Calculated properties

GGA-PBEsol predicts that ordered Sr0.5Ca0.5Mg2 in #186 has a ΔE_mix vs. P63/mmc SrMg2 and P63/mmc CaMg2 of 1.487 meV per atom.